Within r2SCAN, cobalt(II) tantalate in P42/mnm, #136 (spins ferromagnetic) is found to have a formation energy of -2.7 eV/atom.
Within LDA, GeF2 in P212121 (remark: doubtful: it includes the strain energy of another functional's geometry) is found to have a formation energy of -2.2 eV/atom. Measurements on it find a formation enthalpy of -157.35 kcal/mol (298 K).
Zn2Ta2O7 in Fd-3m, #227 was studied in MACE-MPA-0 (machine-learned potential), where its formation energy equals -2.3 eV/atom.
Within PBE, Cu2MgSiO4 in P-3m1 is found to have a formation energy of -1.3 eV/atom.